DFT results

According to LAK + Boltzmann transport, face-centered cubic Ir(110) with one adsorbed N atom in each surface cell (125 Å² surface cell) (remark: the same calculation in r2SCAN missed its lab check) has a 1 − p, with p the Fuchs specularity parameter (0 for specular reflection) of 0.591, a thickness-normalized surface resistivity contribution, Δρ·t per surface, thick film, current-direction average of 4.19 μΩ cm nm, a dρ/d(1/t) per surface in the thick-film limit, J ∥ [11̄0] of 3.23 μΩ cm nm, a dρ/d(1/t) per surface in the thick-film limit, J ∥ [001] of 5.15 μΩ cm nm, a σ_d (diffuse scattering, per defect) of 13.5 Å² and a defect-induced increase in the resistivity-thickness product, scaled to a defect density of 1 nm⁻² of 0.95 μΩ cm nm. At the LAK + Boltzmann transport level, bcc W(100) surface with one Al adatom per surface cell (161 Å² surface cell) (remark: the same calculation in r2SCAN missed its lab check; the bare face reconstructs in this cell) shows a 1 − p, with p the Fuchs specularity parameter (0 for specular reflection) of 0.618, a Δρ·d per surface, thick-film limit of 14.17 μΩ cm nm, a σ_d (diffuse scattering, per defect) of 41.2 Å² and a defect-induced increase in the resistivity-thickness product, scaled to a defect density of 1 nm⁻² of 9.45 μΩ cm nm. According to PBEsol + Boltzmann transport, fcc Rh(100) dosed at random with Cl to 4.3 atoms/nm² and then annealed (mean of 2 samples, 116 Å² surface cell) (remark: the same calculation in r2SCAN missed its lab check) has a 1 − p, with p the Fuchs specularity parameter (0 for specular reflection) of 0.844 and a Δρ·d per surface, thick-film limit of 5.65 μΩ cm nm. At the LAK + Boltzmann transport level, ideal flat Si-terminated WSi₂(101) surface of the C11b phase, free of adsorbates (cut with its top layer 0.98 Å above the next (Si) layer, primitive surface cell) (remark: the same calculation in r2SCAN missed its lab check on pure metals) shows a 1 − p, with p the Fuchs specularity parameter (0 for specular reflection) of 0.464, a thickness-normalized surface resistivity contribution, Δρ·t per surface, thick film, current-direction average of 48.72 μΩ cm nm, a dρ/d(1/t) per surface in the thick-film limit, J ∥ [010] of 4.51 μΩ cm nm, a dρ/d(1/t) per surface in the thick-film limit, J ∥ [101̄] of 92.34 μΩ cm nm, a surface diffuseness 1 − p of the unrelaxed structure (0 = fully specular) of 0.462 and a Δρ·d per surface, thick-film limit, p = 0 of 105.01 μΩ cm nm. According to LAK + Boltzmann transport, Si-terminated C54 TiSi2(010) with a flat, clean surface (cut with its top layer 0.72 Å above the next (Ti) layer, 163 Å² surface cell, with a the shortest axis and c the longest) (remark: the same calculation in r2SCAN missed its lab check on pure metals; the bare face reconstructs in this cell) has a 1 − p, with p the Fuchs specularity parameter (0 for specular reflection) of 0.446, a thickness-normalized surface resistivity contribution, Δρ·t per surface, thick film, current-direction average of 8.63 μΩ cm nm, a dρ/d(1/t) per surface in the thick-film limit, J ∥ [100] of 4.61 μΩ cm nm, a dρ/d(1/t) per surface in the thick-film limit, J ∥ [001] of 12.91 μΩ cm nm, a surface diffuseness 1 − p of the unrelaxed structure (0 = fully specular) of 0.178 and a Δρ·d per surface, thick-film limit, p = 0 of 19.37 μΩ cm nm. According to LAK + Boltzmann transport, Si-terminated fluorite CoSi2(100) under a thin melt-quenched Al2O3 layer (layer of 49 atoms per nm², mean of 2 samples, 113 Å² surface cell) (remark: the same calculation in r2SCAN missed its lab check on pure metals; a learned potential made the layer; the bare face reconstructs in this cell) has a 1 − p, with p the Fuchs specularity parameter (0 for specular reflection) of 0.656 and a Δρ·d per surface, thick-film limit of 10.68 μΩ cm nm. At the PBEsol + Boltzmann transport level, Al-terminated CsCl-type RuAl(100) with 16.1 O atoms per nm², deposited at random and annealed (mean of 2 samples, 142 Å² surface cell) (remark: the same calculation in r2SCAN missed its lab check on pure metals; a wider cell would probably scatter more) shows a 1 − p, with p the Fuchs specularity parameter (0 for specular reflection) of 0.443 and a Δρ·d per surface, thick-film limit of 3.74 μΩ cm nm. According to r2SCAN + Boltzmann transport, Si-terminated fluorite CoSi2(111) under a graphene monolayer (cut with its top layer 0.77 Å above the next (Co) layer, 147 Å² surface cell) (remark: this method missed its lab check on pure metals) has a 1 − p, with p the Fuchs specularity parameter (0 for specular reflection) of 0.318 and a Δρ·d per surface, thick-film limit of 6.00 μΩ cm nm. According to LAK + Boltzmann transport, Al-terminated C2/m CuAl(001) with one adsorbed C atom per cell (cut with its top layer 0.22 Å above the next (Al) layer, termination variant 1, 146 Å² surface cell, cell with β = 125°) (remark: the same calculation in r2SCAN missed its lab check on pure metals; the bare face reconstructs in this cell) has a 1 − p, with p the Fuchs specularity parameter (0 for specular reflection) of 0.690, a thickness-normalized surface resistivity contribution, Δρ·t per surface, thick film, current-direction average of 16.23 μΩ cm nm, a dρ/d(1/t) per surface in the thick-film limit, J ∥ [010] of 12.51 μΩ cm nm, a dρ/d(1/t) per surface in the thick-film limit, J ∥ [100] of 19.93 μΩ cm nm, a σ_d (diffuse scattering, per defect) of 17.4 Å² and a defect-induced increase in the resistivity-thickness product, scaled to a defect density of 1 nm⁻² of 4.08 μΩ cm nm. At the PBEsol + Boltzmann transport level, silicon-terminated MnP-type RhSi(100) with an atomically flat, uncontaminated surface (cut with its top layer 1.01 Å above the next (Rh) layer, primitive surface cell) (remark: the same calculation in r2SCAN missed its lab check on pure metals) shows a 1 − p, with p the Fuchs specularity parameter (0 for specular reflection) of 0.164, a thickness-normalized surface resistivity contribution, Δρ·t per surface, thick film, current-direction average of 4.10 μΩ cm nm, a dρ/d(1/t) per surface in the thick-film limit, J ∥ [010] of 1.41 μΩ cm nm, a dρ/d(1/t) per surface in the thick-film limit, J ∥ [001] of 6.79 μΩ cm nm, a surface diffuseness 1 − p of the unrelaxed structure (0 = fully specular) of 0.117 and a Δρ·d per surface, thick-film limit, p = 0 of 24.96 μΩ cm nm. According to r2SCAN + Boltzmann transport, bcc W(110) under a thin melt-quenched SiO2 layer deposited with about 4 extra O atoms per nm² (layer of 44 atoms per nm², mean of 2 samples, 114 Å² surface cell) (remark: this method missed its lab check; a learned potential made the layer) has a 1 − p, with p the Fuchs specularity parameter (0 for specular reflection) of 0.621, a thickness-normalized surface resistivity contribution, Δρ·t per surface, thick film, current-direction average of 9.03 μΩ cm nm, a dρ/d(1/t) per surface in the thick-film limit, J ∥ [001] of 11.70 μΩ cm nm and a dρ/d(1/t) per surface in the thick-film limit, J ∥ [11̄0] of 6.36 μΩ cm nm. At the LAK + Boltzmann transport level, O-covered hcp Ru(0001), 4.0 O atoms nm⁻², random deposition followed by annealing (mean of 2 samples, 101 Å² surface cell) (remark: the same calculation in r2SCAN missed its lab check; the samples are probably one ordered structure) shows a 1 − p, with p the Fuchs specularity parameter (0 for specular reflection) of 0.677 and a Δρ·d per surface, thick-film limit of 4.85 μΩ cm nm. According to PBEsol + Boltzmann transport, bcc Mo(100) surface with one Ta adatom per surface cell (159 Å² surface cell) (remark: the same calculation in r2SCAN missed its lab check; the bare face reconstructs in this cell) has a 1 − p, with p the Fuchs specularity parameter (0 for specular reflection) of 0.701, a Δρ·d per surface, thick-film limit of 8.59 μΩ cm nm, a σ_d (diffuse scattering, per defect) of 12.4 Å² and a defect-induced increase in the resistivity-thickness product, scaled to a defect density of 1 nm⁻² of 1.52 μΩ cm nm. At the LAK + Boltzmann transport level, Si₃N₄/Mo(100) interface with a thin melt-quenched Si₃N₄ layer on bcc Mo (layer of 48 atoms per nm², mean of 2 samples, 159 Å² surface cell) (remark: the same calculation in r2SCAN missed its lab check; a learned potential made the layer; the bare face reconstructs in this cell) shows a 1 − p, with p the Fuchs specularity parameter (0 for specular reflection) of 0.769 and a Δρ·d per surface, thick-film limit of 10.34 μΩ cm nm. According to r2SCAN + Boltzmann transport, TiN/RhSi(010) interface with a thin melt-quenched TiN layer on MnP-type RhSi (layer of 44 atoms per nm², mean of 2 samples, 142 Å² surface cell) (remark: this method missed its lab check on pure metals; a learned potential made the layer; so thin a layer can crystallize, which makes the result depend on the cell) has a 1 − p, with p the Fuchs specularity parameter (0 for specular reflection) of 0.832, a thickness-normalized surface resistivity contribution, Δρ·t per surface, thick film, current-direction average of 165.75 μΩ cm nm, a dρ/d(1/t) per surface in the thick-film limit, J ∥ [100] of 297.59 μΩ cm nm and a dρ/d(1/t) per surface in the thick-film limit, J ∥ [001] of 35.85 μΩ cm nm. According to PBEsol + Boltzmann transport, bcc W(100) under a thin melt-quenched SiOCH layer (layer of 53 atoms per nm², mean of 2 samples, 161 Å² surface cell) (remark: the same calculation in r2SCAN missed its lab check; a learned potential made the layer; the bare face reconstructs in this cell; a lower electronic state was found but not used) has a 1 − p, with p the Fuchs specularity parameter (0 for specular reflection) of 0.805 and a Δρ·d per surface, thick-film limit of 13.93 μΩ cm nm. According to r2SCAN + Boltzmann transport, face-centered cubic Rh(111) coated with a thin melt-quenched Si₃N₄ film (layer of 48 atoms per nm², mean of 2 samples, 100 Å² surface cell) (remark: this method missed its lab check; a learned potential made the layer) has a 1 − p, with p the Fuchs specularity parameter (0 for specular reflection) of 0.859 and a Δρ·d per surface, thick-film limit of 4.45 μΩ cm nm. According to r2SCAN + Boltzmann transport, CsCl-type NiAl(211) with a flat, clean surface (primitive surface cell) (remark: this method missed its lab check on pure metals) has a 1 − p, with p the Fuchs specularity parameter (0 for specular reflection) of 0.816, a thickness-normalized surface resistivity contribution, Δρ·t per surface, thick film, current-direction average of 11.73 μΩ cm nm, a dρ/d(1/t) per surface in the thick-film limit, J ∥ [011̄] of 9.33 μΩ cm nm, a dρ/d(1/t) per surface in the thick-film limit, J ∥ [11̄1̄] of 14.12 μΩ cm nm, a surface diffuseness 1 − p of the unrelaxed structure (0 = fully specular) of 0.822 and a Δρ·d per surface, thick-film limit, p = 0 of 14.39 μΩ cm nm. According to PBEsol + Boltzmann transport, fcc Cu(100) surface covered by a thin Ru layer quenched from the melt (layer of 30 atoms per nm², mean of 2 samples, 102 Å² surface cell) (remark: the same calculation in r2SCAN missed its lab check; a learned potential made the layer; so thin a layer can crystallize, which makes the result depend on the cell) has a 1 − p, with p the Fuchs specularity parameter (0 for specular reflection) of 0.919 and a Δρ·d per surface, thick-film limit of 10.54 μΩ cm nm. At the LAK + Boltzmann transport level, Mo/Si-terminated A15 Mo3Si(100) with 15.7 O atoms per nm², deposited at random and annealed (mean of 2 samples, 95 Å² surface cell) (remark: the same calculation in r2SCAN missed its lab check on pure metals) shows a 1 − p, with p the Fuchs specularity parameter (0 for specular reflection) of 0.759, a thickness-normalized surface resistivity contribution, Δρ·t per surface, thick film, current-direction average of 15.29 μΩ cm nm, a thickness times the resistivity added by one surface of a thick film, for current along whichever of two perpendicular surface axes is less resistive of 15.05 μΩ cm nm and a Δρ·d per surface (thick-film limit, current along the higher-resistivity of two orthogonal in-plane axes) of 15.52 μΩ cm nm. According to LAK + Boltzmann transport, face-centered cubic Cu(100) with one adsorbed Cl atom in each surface cell (102 Å² surface cell) (remark: the same calculation in r2SCAN missed its lab check) has a 1 − p, with p the Fuchs specularity parameter (0 for specular reflection) of 0.185, a Δρ·d per surface, thick-film limit of 2.12 μΩ cm nm, a σ_d (diffuse scattering, per defect) of 18.2 Å² and a defect-induced increase in the resistivity-thickness product, scaled to a defect density of 1 nm⁻² of 2.08 μΩ cm nm. At the PBEsol + Boltzmann transport level, L1_2-ordered Al₃Li(111) with a single N adatom per supercell (111 Å² surface cell) (remark: the same calculation in r2SCAN missed its lab check on pure metals) shows a 1 − p, with p the Fuchs specularity parameter (0 for specular reflection) of 0.762, a Δρ·d per surface, thick-film limit of 10.77 μΩ cm nm, a σ_d (diffuse scattering, per defect) of 8.5 Å² and a defect-induced increase in the resistivity-thickness product, scaled to a defect density of 1 nm⁻² of 1.20 μΩ cm nm. At the r2SCAN + Boltzmann transport level, SiO₂/Ru₂Al₃(110) interface with a thin melt-quenched SiO₂ layer on Os₂Al₃-type Ru₂Al₃ (layer of 39 atoms per nm², mean of 2 samples, 155 Å² surface cell) (remark: this method missed its lab check on pure metals; a learned potential made the layer) shows a 1 − p, with p the Fuchs specularity parameter (0 for specular reflection) of 0.826, a thickness-normalized surface resistivity contribution, Δρ·t per surface, thick film, current-direction average of 42.06 μΩ cm nm, a dρ/d(1/t) per surface in the thick-film limit, J ∥ [11̄0] of 27.15 μΩ cm nm and a dρ/d(1/t) per surface in the thick-film limit, J ∥ [001] of 56.97 μΩ cm nm. At the r2SCAN + Boltzmann transport level, face-centered cubic Rh(111) coated with a thin melt-quenched TaN film (layer of 44 atoms per nm², mean of 2 samples, 100 Å² surface cell) (remark: this method missed its lab check; a learned potential made the layer) shows a 1 − p, with p the Fuchs specularity parameter (0 for specular reflection) of 0.844 and a Δρ·d per surface, thick-film limit of 4.38 μΩ cm nm.